Compound  Symmetry  Case  Method  Remark  Result  observed
layered perovskite Sr2RuO4  -  under biaxial strain of +1.6% in the (001) plane  vdW-DF-C09  -  density of states N(E) averaged over approximately EF ± 0.2 eV 0.586 states/eV per atom; max. atomic spin moment ms 0.004 μ_B  -
ordered Ta0.5Nb0.5Mo  P2/m, #10  -  DFT (r2SCAN)  -  density of states N(E) averaged over approximately EF ± 0.2 eV 0.628 states/eV per atom; mean Fermi velocity ⟨vF⟩ 6.491 10⁵ m/s  -
TiIrCo2  P4/mmm, #123  under biaxial strain of +1% in the (110) plane, other dimensions fixed  DFT (r2SCAN)  -  density of states N(E) averaged over approximately EF ± 0.2 eV 0.984 states/eV per atom; mean Fermi velocity ⟨vF⟩ 3.113 10⁵ m/s; E_strained − E_unstrained 4.251 meV per atom; avg. in-plane stress (+ = tension) 5.915 GPa  -
NbV2MoS6  R3, #146  -  DFT (PBEsol)  -  density of states N(E) averaged over approximately EF ± 0.2 eV 0.670 states/eV per atom; spin polarization near the Fermi level 17.46 %; max. atomic spin moment ms 0.433 μ_B  -
MnNbAs2  P-3m1, #164  under biaxial strain of -2% in the (0001) plane  PW91  -  density of states N(E) averaged over approximately EF ± 0.2 eV 0.540 states/eV per atom; mean Fermi velocity ⟨vF⟩ 2.965 10⁵ m/s; spin polarization near the Fermi level -17.92 %; max. atomic spin moment ms 2.156 μ_B  -
Cu4MgPb  P-6m2, #187  pressure: 10 GPa  DFT (PBEsol)  -  density of states N(E) averaged over approximately EF ± 0.2 eV 0.170 states/eV per atom  -
ordered Sn0.5Ge0.25Si0.25  Pmm2, #25  under biaxial strain of -0.75% in the (100) plane  revPBE+D3(BJ)  -  density of states N(E) averaged over approximately EF ± 0.2 eV 0.050 states/eV per atom  -
Cs  Im-3m  -  vdW-DF  -  density of states N(E) averaged over approximately EF ± 0.2 eV 0.940 states/eV per atom; mean Fermi velocity ⟨vF⟩ 6.710 10⁵ m/s; Hill shear modulus 2.33 GPa; Young's modulus E in the Hill approximation 6.29 GPa; elastic stiffness c11 8.10 GPa; elastic stiffness c12 6.55 GPa  shear modulus 0.64 GPa, Young's modulus 1.75 GPa (bcc), C11 2.47 GPa (bcc, single crystal, 78 K), C12 2.16 GPa (bcc, C' extrapolated to 4.2 K from 63-78 K data)
BaSrNiAsO6  F-43m, #216  under uniaxial strain of +3% in the [001] direction  WC  doubtful  density of states N(E) averaged over approximately EF ± 0.2 eV 0.409 states/eV per atom  -
RuWCN  P-6m2, #187  pressure: 6 GPa  DFT (PBEsol)  -  density of states N(E) averaged over approximately EF ± 0.2 eV 0.637 states/eV per atom  -
Sc3V3Bi2  Amm2, #38  -  DFT (PBEsol)  doubtful  density of states N(E) averaged over approximately EF ± 0.2 eV 1.186 states/eV per atom  -
AuGaSSe  R3m, #160  in the unit cell of AuInSSe  PBE+D3(BJ)  -  density of states N(E) averaged over approximately EF ± 0.2 eV 0.148 states/eV per atom  -
Mn6ZnGaN2  Fm-3m, #225  -  DFT (PBE)  -  density of states N(E) averaged over approximately EF ± 0.2 eV 0.683 states/eV per atom; spin polarization near the Fermi level -30.44 %; max. atomic spin moment ms 1.283 μ_B  -
CSn3  P-4m2, #115  -  DFT (r2SCAN)  -  density of states N(E) averaged over approximately EF ± 0.2 eV 0.321 states/eV per atom; mean Fermi velocity ⟨vF⟩ 8.900 10⁵ m/s  -
Mn6RuPtN2  P4/mmm, #123  under biaxial strain of +1.5% in the (001) plane  DFT (r2SCAN)  -  density of states N(E) averaged over approximately EF ± 0.2 eV 0.668 states/eV per atom; spin polarization near the Fermi level 28.97 %; max. atomic spin moment ms 3.403 μ_B  -
InGaAsSb  R3m, #160  under biaxial strain of -4.5% in the (0001) plane, other dimensions fixed  DFT (PBE)  -  density of states N(E) averaged over approximately EF ± 0.2 eV 0.136 states/eV per atom; E_strained − E_unstrained 43.47 meV per atom; avg. in-plane stress (+ = tension) -5.583 GPa  -
Pb2Si3C3Sn2  P3m1, #156  -  DFT (LDA)  -  density of states N(E) averaged over approximately EF ± 0.2 eV 0.326 states/eV per atom  -
CoPtCu  P3m1  +4.5% biaxial strain in the (0001) plane  DFT (PBEsol)  -  density of states N(E) averaged over approximately EF ± 0.2 eV 1.127 states/eV per atom; mean Fermi velocity ⟨vF⟩ 3.012 10⁵ m/s; spin polarization near the Fermi level -64.60 %; max. atomic spin moment ms 1.843 μ_B  -
Laves phase RbBi2  -  -  DFT (PBEsol)  doubtful  density of states N(E) averaged over approximately EF ± 0.2 eV 0.652 states/eV per atom  -
Sr2TiRuO6  P4/mmm, #123  under biaxial strain of +0.8% in the (001) plane  DFT (r2SCAN)  -  density of states N(E) averaged over approximately EF ± 0.2 eV 0.137 states/eV per atom  -
VWMoS6  -  two-dimensional (2D) nanosheet  vdW-DF-C09  -  density of states N(E) averaged over approximately EF ± 0.2 eV 0.463 states/eV per atom  -
SnWTe4  P-6m2, #187  -  DFT (r2SCAN)  -  density of states N(E) averaged over approximately EF ± 0.2 eV 0.345 states/eV per atom  -
CrTiN2  P63/mmc  on the lattice of CrMoN2  DFT (PBE)  -  density of states N(E) averaged over approximately EF ± 0.2 eV 0.624 states/eV per atom; spin polarization near the Fermi level -27.22 %; max. atomic spin moment ms 1.456 μ_B  -
BaVO2S  Pmm2  +2.25% uniaxial strain along [010], other dimensions held  DFT (r2SCAN)  -  density of states N(E) averaged over approximately EF ± 0.2 eV 0.283 states/eV per atom; spin polarization near the Fermi level 99.59 %; max. atomic spin moment ms 1.011 μ_B  -
SrPbO3  P3m1, #156  -  SCAN  doubtful  density of states N(E) averaged over approximately EF ± 0.2 eV 0.051 states/eV per atom  -
Rb4CuPBr3  P-6m2, #187  -  DFT (PBE)  -  density of states N(E) averaged over approximately EF ± 0.2 eV 0.226 states/eV per atom; max. atomic spin moment ms 0.026 μ_B  -
SrSbBr  Fmmm, #69  in the unit cell of BaSbBr  revPBE+D3(BJ)  -  density of states N(E) averaged over approximately EF ± 0.2 eV 0.665 states/eV per atom  -
Pb3Si2C3  Amm2, #38  -  MS2  -  density of states N(E) averaged over approximately EF ± 0.2 eV 0.406 states/eV per atom  -
ScTa  P4/mmm, #123  -  DFT (LDA)  -  density of states N(E) averaged over approximately EF ± 0.2 eV 1.198 states/eV per atom; mean Fermi velocity ⟨vF⟩ 3.548 10⁵ m/s  -
NbMo3C2N2  Pm  -1.6% biaxial strain in the (010) plane  DFT (LDA)  -  density of states N(E) averaged over approximately EF ± 0.2 eV 0.263 states/eV per atom; E_strained − E_unstrained 13.95 meV per atom; avg. in-plane stress (+ = tension) -13.66 GPa  -
ThMn2Si2  I4/mmm, #139  -  DFT (PBEsol)  not the ground state  density of states N(E) averaged over approximately EF ± 0.2 eV 0.643 states/eV per atom; spin polarization near the Fermi level -15.58 %; max. atomic spin moment ms 1.682 μ_B  ordered moment 1.75 μB (tetragonal, for Mn)
HfTi3Si3Ge  Pm, #6  under biaxial strain of +3.6% in the (010) plane  DFT (PBE)  -  density of states N(E) averaged over approximately EF ± 0.2 eV 0.374 states/eV per atom; E_strained − E_unstrained 29.16 meV per atom; avg. in-plane stress (+ = tension) 7.760 GPa  -